DFT results

Q: What does HSE06 hybrid DFT give for a vacant O site near the interface of the Hf₀.₅Zr₀.₅O₂/SiO₂ stack on the (001) face of Si (4.6 Å into the amorphous Hf0.5Zr0.5O2 from interface 2, the first interface of SiO2 with Hf0.5Zr0.5O2, at a site bonded to 2 Hf + 1 Zr) (remark: one site in one model; this method missed its lab check)?
A: The Fermi contact coupling of 91Zr at the atom carrying the most spin, charge state +1 is -133.5 MHz.